Simulation summary

Crystal & Space group & Functional & Result \\
\hline
monoclinic Pu1 Rb2 S4 Y1 & P2/m & HSE & theoretical smallest direct gap 2.07 eV \\
monoclinic C₁₂H₁₈N₂O₄ & P2₁ & HSE & theoretical smallest direct gap 5.52 eV; theoretical E_gap with SO coupling 5.47 eV \\
triclinic Ag3 C1 N3 O6 S1 & P1̄ & HSE & theoretical smallest direct gap 3.55 eV; theoretical E_gap with SO coupling 3.37 eV \\
trigonal SrCmAtO₆ & P3̄1c & HSE & theoretical smallest direct gap 2.01 eV \\